{"formula": "wurtzite ZnO (0001) slab model (space group P63mc, 10 cation layers, no substrate)", "case": "pristine surface", "xc": "r2SCAN+rVV10", "remark": "not checked against measurements; the relaxation didn't fully converge", "⟨d_M–O⟩ for μ_4-O at the positive polar surface [Å]": 1.96, "average net atomic charge (Bader) of oxygen with 4 cation neighbors at the polarization's positive face [e]": -1.28}
{"formula": "near-interface trivalent silicon (two Si back bonds, one O back bond), HfO₂/SiO₂ bilayer on Si(001)", "case": "0.6 Å into the Si from interface 1, the upper (001) face of Si against SiO2, total charge 0, reaction: Si• + HCl → Si-Cl + H", "xc": "DFT (r2SCAN)", "remark": "one path at one site in one model; the released atom ends up bonded, not free; not checked against measurements", "initial-state energy relative to the isolated neutral dangling bond and gas-phase HCl [eV]": 0.54, "energy at the top of the minimum-energy path relative to the unreacted neutral dangling bond and isolated HCl [eV]": 1.00, "reaction energy ΔE_r with non-interacting reactants and non-interacting products [eV]": 0.61}
{"formula": "CO on α-quartz SiO₂(0001) with 9.7 geminal silanols per nm²", "case": "intact molecule, surface coverage 0.70 nm^-2", "xc": "RPA@PBEsol//r2SCAN+rVV10", "remark": "the same calculation in CCSD(T)-corrected RPA+rSE missed its lab check", "binding energy to the surface (negative if bound) [eV]": -0.09}
{"formula": "gas-phase reaction AlH2(NEtMe) → AlH2(NHMe) + C2H4", "xc": "transition-state theory on ωB97M(2)//PBE0-D3(BJ)", "remark": "not checked against measurements", "log10 of the high-pressure-limit rate constant in s⁻¹ at 200 °C": -21.5, "log10 of the high-pressure-limit rate constant in s⁻¹ at 300 °C": -15.4, "log10 of the high-pressure-limit rate constant in s⁻¹ at 400 °C": -11.1}
{"formula": "adsorbate-free W(110)", "case": "Cl atom (bonded to 3 W of the surface) of reacted HfCp2Cl2 (split into C10H9ClHf (on W), H (on W) and Cl (on W)), at a coverage of 0.88/nm²", "xc": "PBEsol ΔSCF on r2SCAN+rVV10 geometries", "remark": "its lab check passed, but had no case like this; other products may be lower", "Cl 2p3/2 BE (vs. E_F, one-point calibration to experiment) [eV]": 199.77}
{"formula": "Si(100)-(2×1) with the dangling bond of each dimer atom saturated by H", "case": "band of the symmetric N-C stretch of CH3 bonded to N (mixed with the rock of CH3 bonded to N; 2 modes per cell) at the reacting site after the step Si-H* + HfCp(NMe2)3 → Si-Hf(C5H5)(NMe2)2* + HNMe2, A_cell = 1.2 nm²", "xc": "DFT (PBEsol)", "remark": "not checked against measurements; the product may have lower forms", "I_IR per cell (E ⊥ surface) [km/mol]": 4.4}
{"formula": "baddeleyite-type HfO₂", "case": "C_O–Hᵢ, charge +1, on the O site with 3 Hf at 2.04 to 2.14 Å, atom: C with 1 H at 1.09 Å, 1 O at 1.53 Å and 3 Hf at 2.18 to 2.84 Å, part of the defect", "xc": "r2SCAN ΔSCF", "remark": "such values missed their lab check", "ΔE_B(C 1s) relative to C_i (q = +4) [eV]": -8.52, "initial-state component of the C 1s XPS chemical shift, referenced to the carbon interstitial in the +4 charge state [eV]": -7.64, "final-state contribution to the C 1s core-level shift relative to interstitial C in charge state +4 [eV]": -0.88}
{"formula": "InGaZnO₄", "sg": "P2/m", "case": "Al_Zn–V_O, cation-ordered structure, O site coordinated by 3 In + 1 Zn, average distance 2.12 Å, total magnetic moment 1 μB for q = +2 and 0 μB for q = +1, metastable configuration for q = +1", "xc": "r2SCAN + one-dimensional multiphonon theory with HSE06 coupling", "remark": "one charge is never the lowest (negative U); the pair isn't bound at some charges; such values missed their lab check badly, and real capture can be far faster", "direct multiphonon hole capture cross-section at 300 K, charge state +1 [cm²]": 3.3e-21}